Simulation summary

With optB86b-vdW, we obtain for wurtzite manganese telluride (remark: not the ground state) a D(E) averaged from about 0.2 eV below to about 0.2 eV above EF of 0.720 states/eV per atom, a mean carrier speed at the Fermi energy of 1.301 10⁵ m/s, a near-EF spin polarization of -72.22 % and a largest atomic spin magnetic moment of 4.266 Bohr magnetons. As measured, MnTe (NiAs type, P63/mmc) has an ordered moment of 5 μB (for Mn).